According to DFT-PBEsol, CoNi6Pd (Fm-3m) has an electron-phonon resistivity at room temperature along the direction of highest conductivity of 2.37 μΩ·cm, an average transport spin polarization P (phonon scattering only) of 88 %, a magnitude of the mean spin polarization P of the phonon-limited conductivity of 88 % and a maximum spin polarization of the phonon-limited current over all directions of 88 %.

According to DFT-PBEsol, dicobalt boride (I4/mcm) has an electron-phonon resistivity at room temperature along the direction of highest conductivity of 11.40 μΩ·cm, an average transport spin polarization P (phonon scattering only) of 78 %, a magnitude of the mean spin polarization P of the phonon-limited conductivity of 78 % and a maximum spin polarization of the phonon-limited current over all directions of 84 %.

According to DFT-r2SCAN, V2TiB2N (Pmmn) (spin-orbit: if heavy) has an electron-phonon resistivity at room temperature along the direction of highest conductivity of 24.26 μΩ·cm, a resistivity anisotropy ρ_max/ρ_min of 2.68, an electrical resistivity due to phonon scattering at 77 K in the Ziman approximation, using r2SCAN with any correction for spin-orbit interaction of 1.61 μΩ·cm, a relative increase in electron-phonon resistivity with temperature at room temperature in r²SCAN (spin-orbit correction included, if any) of 0.472 % per K, a r2SCAN Drude scattering time τ of electrons at room temperature, including any SOC correction of 13.5 fs and a plasma frequency (r2SCAN, with any SOC correction) of 3.38 eV.

At the DFT-r2SCAN level, Hf5MgN6 (C2/m) shows an electron-phonon resistivity at room temperature along the direction of highest conductivity of 17.89 μΩ·cm.

At the DFT-r2SCAN level, Zn2CsAs2 (I4/mmm) (spin-orbit: if heavy) shows an electron-phonon resistivity at room temperature along the direction of highest conductivity of 21.83 μΩ·cm, a resistivity anisotropy ρ_max/ρ_min of 17.02, an electrical resistivity due to phonon scattering at 77 K in the Ziman approximation, using r2SCAN with any correction for spin-orbit interaction of 6.29 μΩ·cm, a relative increase in electron-phonon resistivity with temperature at room temperature in r²SCAN (spin-orbit correction included, if any) of 0.348 % per K, a r2SCAN Drude scattering time τ of electrons at room temperature, including any SOC correction of 12.2 fs and a plasma frequency (r2SCAN, with any SOC correction) of 3.54 eV.

According to DFT-PBEsol, GaNi9Co6 (R-3m) has an electron-phonon resistivity at room temperature along the direction of highest conductivity of 3.53 μΩ·cm, an average transport spin polarization P (phonon scattering only) of 95 %, a magnitude of the mean spin polarization P of the phonon-limited conductivity of 95 % and a maximum spin polarization of the phonon-limited current over all directions of 95 %.

At the DFT-r2SCAN level, Al4ZnNi (P4/mmm) (spin-orbit: if heavy) shows an electron-phonon resistivity at room temperature along the direction of highest conductivity of 6.71 μΩ·cm, a resistivity anisotropy ρ_max/ρ_min of 1.55, an electrical resistivity due to phonon scattering at 77 K in the Ziman approximation, using r2SCAN with any correction for spin-orbit interaction of 1.01 μΩ·cm, a relative increase in electron-phonon resistivity with temperature at room temperature in r²SCAN (spin-orbit correction included, if any) of 0.380 % per K, a r2SCAN Drude scattering time τ of electrons at room temperature, including any SOC correction of 10.8 fs and a plasma frequency (r2SCAN, with any SOC correction) of 7.73 eV.

At the DFT-r2SCAN level, BiSnPt2 (P-6m2) shows an electron-phonon resistivity at room temperature along the direction of highest conductivity of 10.73 μΩ·cm, a resistivity anisotropy ρ_max/ρ_min of 2.12, a phonon contribution to the resistivity at 77 K (Ziman formula, r2SCAN meta-GGA) of 2.85 μΩ·cm, a r2SCAN phonon-limited TCR at room temperature of 0.342 % per K, a τ_Drude (300 K, r2SCAN) of 9.4 fs and a r2SCAN plasma frequency of 6.32 eV.

At the DFT-PBEsol level, Y6Li2N7 (R-3m) shows an electron-phonon resistivity at room temperature along the direction of highest conductivity of 68.76 μΩ·cm, a resistivity anisotropy ρ_max/ρ_min of 2.34, a resistivity due to phonon scattering at 77 K, calculated with Ziman's formula of 5.27 μΩ·cm, a temperature coefficient of resistivity (TCR) due to electron-phonon scattering at room temperature of 0.460 % per K, an electron mean free time in the Drude model at room temperature of 16.4 fs and a plasma frequency (PBEsol) of 1.87 eV.

At the DFT-r2SCAN level, Zn5Pd (P-62m) shows an electron-phonon resistivity at room temperature along the direction of highest conductivity of 5.59 μΩ·cm.

At the DFT-r2SCAN level, Al4RuMo2B2 (Pmmm) shows an electron-phonon resistivity at room temperature along the direction of highest conductivity of 9.58 μΩ·cm.

According to DFT-PBEsol, Pd5MgTe2 (I4/mmm) has an electron-phonon resistivity at room temperature along the direction of highest conductivity of 34.52 μΩ·cm, a resistivity anisotropy ρ_max/ρ_min of 1.28, a resistivity due to phonon scattering at 77 K, calculated with Ziman's formula of 7.59 μΩ·cm, a temperature coefficient of resistivity (TCR) due to electron-phonon scattering at room temperature of 0.346 % per K, an electron mean free time in the Drude model at room temperature of 8.8 fs and a plasma frequency (PBEsol) of 3.86 eV.

According to DFT-PBEsol, Ni2MgCaH6 (Fm-3m) has an electron-phonon resistivity at room temperature along the direction of highest conductivity of 5.97 μΩ·cm, a resistivity anisotropy ρ_max/ρ_min of 1.00, a resistivity due to phonon scattering at 77 K, calculated with Ziman's formula of 0.29 μΩ·cm, a temperature coefficient of resistivity (TCR) due to electron-phonon scattering at room temperature of 0.636 % per K, an electron mean free time in the Drude model at room temperature of 27.1 fs and a plasma frequency (PBEsol) of 5.50 eV.

At the DFT-PBEsol level, InTi2C MAX phase shows an electron-phonon resistivity at room temperature along the direction of highest conductivity of 8.35 μΩ·cm, a resistivity anisotropy ρ_max/ρ_min of 4.71, a resistivity due to phonon scattering at 77 K, calculated with Ziman's formula of 1.01 μΩ·cm, a temperature coefficient of resistivity (TCR) due to electron-phonon scattering at room temperature of 0.430 % per K, an electron mean free time in the Drude model at room temperature of 34.4 fs and a plasma frequency (PBEsol) of 3.55 eV.

At the DFT-r2SCAN level, Zr2ScB2N2 (R-3m) (spin-orbit: if heavy) shows an electron-phonon resistivity at room temperature along the direction of highest conductivity of 10.19 μΩ·cm, a resistivity anisotropy ρ_max/ρ_min of 2.31, an electrical resistivity due to phonon scattering at 77 K in the Ziman approximation, using r2SCAN with any correction for spin-orbit interaction of 0.66 μΩ·cm, a relative increase in electron-phonon resistivity with temperature at room temperature in r²SCAN (spin-orbit correction included, if any) of 0.487 % per K, a r2SCAN Drude scattering time τ of electrons at room temperature, including any SOC correction of 17.2 fs and a plasma frequency (r2SCAN, with any SOC correction) of 4.76 eV.

According to DFT-PBEsol, MnPd7 (P-6m2) has an electron-phonon resistivity at room temperature along the direction of highest conductivity of 11.75 μΩ·cm, an average transport spin polarization P (phonon scattering only) of 60 %, a magnitude of the mean spin polarization P of the phonon-limited conductivity of 60 % and a maximum spin polarization of the phonon-limited current over all directions of 62 %.